DFT results

| formula | space group | case | theory | result |
|---|---|---|---|---|
| Pb₂HgS₂I₂ | #12 | (010) surface, 4.4-Å-thick slab | hybrid DFT (HSE06) | electron affinity 3.2 eV |
| Sn₃S₄Se₂ | - | phosphorus replacing selenium (PSe) in a sheet, P doping level: 25% | DFT (r2SCAN) | calculated gap between filled and empty levels 0.000 eV |
| Ba₃PbTi₂Nb₂O₁₂ | #107 | - | MACE-MPA-0 (machine-learned potential) | energy of formation -2.9 eV per atom |
| tetragonal diplatinum silicide | - | cadmium replacing silicon (CdSi), 1 of 8 replaced | DFT (r2SCAN) | mean distance from the doped site to its 8 nearest neighbours 2.639 Å |